First-principles data

Task: estimate the PBEsol on rescaled r2SCAN geometries result for an interstitial hydrogen atom paired with a substitutional phosphorus atom on the molybdenum site in molybdenum (Mo) [Im-3m, #229] (108-site supercell) (remark: not checked against measurements).
Answer: binding energy (of the most stable configuration found, positive if they attract) 0.060 eV